First-principles data

According to rev-vdW-DF2 + harmonic transition-state theory, the inward N diffusion step at the Ti5Si3(0001) surface terminated by Si and Ti (4.2 at./nm² of adsorbed N (2 per simulation cell), weakest-bound atom migrating from the shallower (≤ 2.15 Å) to the deeper (2.15–4.3 Å) subsurface region, most stable site in each, others as surface spectators) (remark: not checked against measurements) has a log10 of the rate constant in s⁻¹ (200 °C) of -15.8, a log10 of the rate constant in s⁻¹ (300 °C) of -10.7 and a log10 of the rate constant in s⁻¹ (400 °C) of -7.2.
At the HISS level, interstitial F in amorphous InGaZnO4 (cooled at 3 K/ps) (remark: a learned potential made the glass; not checked against measurements; a lower hop is often missed; one hop doesn't show how mobile it is) shows a standard deviation over sites of the lowest single-hop barrier (charge -1, F moves to another place) of 0.41 eV.
At the r²SCAN level, Mn on Ga's site next to interstitial N in wurtzite GaN [P63mc] (charge -1, Cs symmetry) shows a bond length N-N (at the defect) of 1.425 Å and a net spin moment of 4 μB.
At the r2SCAN+rVV10 level, one H2 molecule in amorphous WO3 (at one cell's bottleneck, centred 3.45 Å from the nearest atom of the undisturbed glass, closest contact H to O 3.09 Å) (remark: a learned potential made the glass; its cells are open ones, with large voids; the top is approximate, as no saddle converged) shows a length of the hop over the barrier of 2.2 Å, a largest net move of an atom of the glass in the hop over the barrier of 0.0 Å, a barrier of that single hop from its shallower side (at coarser settings) of 0.00 eV and a barrier of that single hop from its deeper side (at coarser settings) of 0.04 eV.
At the transition-state theory with Eckart tunneling on PBE0-D3(BJ)//ωB97X-D3(BJ) level, the gas-phase protolysis SiHClF2 + HF → SiHF3 + HCl (remark: the same calculation in ωB97M-V missed its lab check on rates) shows a log10 of the rate constant in cm³ molecule⁻¹ s⁻¹ (100 °C, high-pressure limit) of -26.6, a log10 of the rate constant in cm³ molecule⁻¹ s⁻¹ (200 °C, high-pressure limit) of -23.8, a log10 of the rate constant in cm³ molecule⁻¹ s⁻¹ (300 °C, high-pressure limit) of -21.9 and a log10 of the rate constant in cm³ molecule⁻¹ s⁻¹ (400 °C, high-pressure limit) of -20.6.
At the r2SCAN ΔSCF on r2SCAN+rVV10 geometries level, a C atom (in CHNiO2; bonded to H, 2 O and Ni) of the adsorbed product of the step O-Ni(C5H5)* + HCOOH → O-Ni(O2CH)* + CpH (earlier: NiCp2 binds at O-H and loses Cp as CpH) on α-cristobalite SiO2(101) surface with 4.9 single silanol groups per nm² (adsorption density 0.61 nm⁻²) (remark: not checked against measurements; the product may have lower forms; less sure, as electrons probably drifted into a level that the hole pulls down) shows a core-level C 1s binding-energy shift (relative to C bonded to H and 2 O in gaseous HCOOH) of -1.24 eV and a final-state (screening) part of the C 1s shift (relative to C bonded to H and 2 O in gaseous HCOOH) of -1.53 eV.
According to PBEsol on HSE06 geometries, In on Hf's site next to interstitial Cu in monoclinic HfO2 [P21/c] (charge -1, spin 1/2, about C1 symmetry, nucleus: Hf with 7 O at 2.07 to 2.28 Å and 1 Cu at 2.69 Å, 2.69 Å from the atom with the most spin) (remark: hardly checked against measurements for such a metal; this charge is never the stable one; the orbital term is left out, and may be large; the isotropic part lacks core polarization) has an isotropic ¹⁷⁷Hf hyperfine coupling a of 3.40 MHz and an axial ¹⁷⁷Hf hyperfine coupling b (A∥ = a + 2b) of 3.04 MHz.
According to r²SCAN, an In atom (bonded to 5 O at 2.05 to 2.28 Å) in amorphous In-Zn oxide (In:Zn = 2:1) (defect-free, quenched sample 4) (remark: such values missed their lab check, which had only other elements; a learned potential made the glass) has a quadrupole coupling C_Q of ¹¹⁵In of 269 MHz and a field-gradient asymmetry η of 0.34.
At the PBE0-D4//rev-vdW-DF2 level, solid Cd(C12H28NP2Te2)2 (C12H28NP2Te2 has SMILES CC(C)P(=[Te])(N=P([Te-])(C(C)C)C(C)C)C(C)C) (molecular solid, P-1, 4 f.u. per primitive cell) (remark: the same calculation in rev-vdW-DF2 missed its lab check on differences between like compounds) shows a static sublimation energy (no vibrations) of 194.6 kJ/mol, a sublimation enthalpy at 298 K (estimated as the static energy minus 2RT) of 189.6 kJ/mol and a D4 dispersion part of the static sublimation energy of 206.4 kJ/mol.
According to r2SCAN ΔSCF on HSE06 geometries, an O atom (bonded to 3 Zr at 2.03 to 2.27 Å; 1.7 Å from the defect's centre; 2.6 Å into the amorphous ZrO2 from the interface) at an O vacancy (charge 0; 4.1 Å into the amorphous ZrO2 from the interface) in a stack of amorphous ZrO2 on amorphous Al2O3 (remark: atoms' shifts narrowly missed their lab check; one small model of the interface; includes a wider rearrangement of the stack) has a core-level O 1s binding-energy shift (relative to the same atom without the defect) of 0.00 eV.
At the r²SCAN level, a Ga atom (bonded to 4 O at 1.82 to 1.86 Å) in amorphous In-Ga-Zn oxide (In:Ga:Zn = 1:3:2) (defect-free, quenched sample 6) (remark: such values missed their lab check; a learned potential made the glass) shows a quadrupole coupling C_Q of ⁷¹Ga of 23.0 MHz and a field-gradient asymmetry η of 0.38.
At the GGA-PBEsol level, C grain-boundary diffusion in fcc Ir along the Σ5 (310)[001] symmetric tilt boundary (remark: the same calculation in r2SCAN missed its lab check) shows a migration barrier of the interstitial C (along [001]) of 0.77 eV and a migration barrier of the interstitial C (along [1-30]) of 1.08 eV.
At the HSE06 on r2SCAN+rVV10 geometries level, Al/H co-substituted polar orthorhombic Hf0.5Zr0.5O2, Al at 3.12% of the cation sublattice and H at 1.56% of the anion sublattice (stress-free, single Zr16Hf15AlO63H special quasirandom structure, collective polarization reversal through the Pbcm intermediate with oxygen crossing the cation planes) (remark: not checked against measurements) shows a switching barrier of 178.6 meV per formula unit.
At the DD-PBE0 on HSE06 geometries level, a substitutional vanadium impurity at the Si site in β-Si3N4 (charge -1, spin 1, about Cs symmetry, nucleus: V with 4 N at 1.88 to 1.94 Å, part of the defect and with the most spin) (remark: transition-metal guests' couplings missed their lab check; the orbital term is left out, and may be large) shows an isotropic ⁵¹V hyperfine coupling a of -96.9 MHz and an axial ⁵¹V hyperfine coupling b (A∥ = a + 2b) of -17.6 MHz.
According to HSE06 on r2SCAN geometries, a Zn atom (neighbours O at 1.92, 2.02 and 2.14 Å; H at 1.60 Å; nearest metal Zn at 2.99 Å; 1.6 Å from the defect) at an O vacancy holding one H (charge 0; as H on metal; the missing O was bonded to 1 Ga and 2 Zn; nearest metals Zn at 1.7 Å, Ga at 1.8 Å, Zn at 2.1 Å, Zn at 3.1 Å and Zn at 3.2 Å) in amorphous mixed oxide of indium, gallium and zinc in the atomic proportions 1:1:4 (remark: a learned potential made the glass; it may ionize in a larger cell; this form is never the stable one in HSE06) has a net s spin on the atom (in its PAW sphere) of 0.009 electrons, a net p spin on the atom (in its PAW sphere) of 0.014 electrons and a net d spin on the atom (in its PAW sphere) of 0.006 electrons.
At the r2SCAN on HSE06 geometries level, a substitutional Ag impurity at the Hf site in ordered Hf0.5Zr0.5O2 [Pc] (polar o-phase, alternating Hf and Zr (001) layers, charge state +1, total spin S = 1, near-C1 point symmetry) (remark: a lower, rearranged state exists) shows a net spin on all the Ag atoms of 0.10 electrons, a net spin on all the Hf atoms of -0.02 electrons, a net spin on all the O atoms of 1.96 electrons and a net spin on all the Zr atoms of -0.04 electrons.
At the HSE level, interstitial-type O defect near the boundary of non-crystalline HfO2 on non-crystalline Al2O3 (0.9 Å into the amorphous HfO2 from interface 1, bonded to 1 Hf + 1 O at charge +2, bonded to 2 Al + 1 Hf at charge -2) (remark: one site in one model; its depth differs with its charge) shows a net spin moment (charge state -2) of 0.00 μB, a length of the O atom's shortest bond, to Al (charge state -2) of 1.791 Å and an intrinsic atomic orbital (IAO) charge of the O atom (charge state -2) of -0.88 e.
At the r2SCAN+rVV10 level, diffusion of the interstitial N along the coincidence interface of C54 TiSi2(001) with two sheets of graphene (matched at 1:4 surface cells, rotated by 0.1°, graphene strained by -2.8% and -3.4%, with a the shortest axis and c the longest) (remark: the same calculation in r2SCAN missed its lab check; an idealized interface) shows a migration barrier (along [110]) of 1.76 eV, a migration barrier (in the plane, perpendicular to [110]) of 1.76 eV, a migration barrier in the easiest direction minus the bulk's of 0.81 eV and a migration barrier in the easiest direction minus the bulk's, plus the segregation energy of -1.12 eV.
At the HSE level, a substitutional N impurity at the O site paired with a vacant O site in bixbyite Sc2O3 (most stable geometry for each charge state) (remark: the supercell may bias an open shell's anisotropy; its two charges lie on unlike sites or axes; not checked against measurements) shows a transition level above the valence band top at a hydrostatic volume change of -1.5% (+1/0) of 3.852 eV, a transition level above the valence band top at a hydrostatic volume change of +1.5% (+1/0) of 3.887 eV, a transition level above the valence band top at -2% biaxial strain in the (001) plane in the most favourable orientation (+1/0) of 3.851 eV, a transition level above the valence band top at +2% biaxial strain in the (001) plane in the most favourable orientation (+1/0) of 3.832 eV, a transition level above the valence band top at -1% strain under uniaxial stress along [110] in the most favourable orientation (+1/0) of 3.889 eV and a transition level above the valence band top at +1% strain under uniaxial stress along [110] in the most favourable orientation (+1/0) of 3.866 eV.
According to r²SCAN, Cl on O's site next to La on Zr's site in monoclinic ZrO2 [P21/c] (in its lowest form at each charge) (remark: not checked against measurements) has a relaxation volume (charge +2, Fermi level at the valence band top) of 20.4 Å³, a relaxation volume (charge +2, Fermi level at the conduction band bottom) of 20.7 Å³, a slope of the formation energy with tensile biaxial strain in the (001) plane (charge +2, Fermi level at the valence band top) of -279 meV/% and a slope of the formation energy with tensile strain under uniaxial stress along [100] (charge +2, Fermi level at the valence band top) of -103 meV/%.
According to PBEsol on rescaled r2SCAN geometries, a pair of substitutional Mn and F atoms on the Cu sublattice of cubic Cu [Fm-3m] (108-site cell, d_pair = 2.01 Å, site-to-site distance 2.53 Å, 4 host neighbors in common) (remark: the same calculation in r2SCAN missed its lab check on indium's pairs in Cu and Ag) has a binding energy (positive if they attract) of 0.240 eV.
At the ωB97X-D3(BJ) level, gaseous Sc(NMe2)2(OH) (name: bis(dimethylamido)(hydroxo)scandium) shows a Hirshfeld charge on the Sc atom of 0.73 e, a Hirshfeld charge on each dimethylamido ligand of -0.22 e and a Hirshfeld charge on the hydroxo ligand of -0.29 e.
According to r2SCAN-D4/SMD//B3LYP-D4, aqueous-phase scission of the silicon–oxygen bond in Si(OSiH3)2(OH)-OH (a molecular model for SiO2) by the H2PO4⁻ ion (plus 3 explicit H2O, etchant conc. 1 M, proceeding associatively on a path other than the lowest found) (remark: this method missed its lab check) has a Gibbs energy barrier at 25 °C (largest rise from the reactants or any minimum reached first) of 45.7 kJ/mol.
According to RPBE on r2SCAN+rVV10 geometries, a shorted capacitor of polar (Pca21) Hf0.5Zr0.5O2 (001) between Si-ended CoSi2(001) electrodes (8 cation planes thick, ordered alloy, fluorite-type CoSi2 strained to fit the film, abrupt single-domain model, polarization counted from cubic fluorite, with 1 O added for each outermost cation at its top interface, polarized away from the top interface) (remark: the same calculation in HSE06 missed its lab check; the electrode is strained by up to 5.1%) has an electron barrier (interface that the polarization points away from) of 1.26 eV, an electron barrier (interface that the polarization points toward) of 1.33 eV, a hole barrier (interface that the polarization points away from) of 2.87 eV and a hole barrier (interface that the polarization points toward) of 2.80 eV.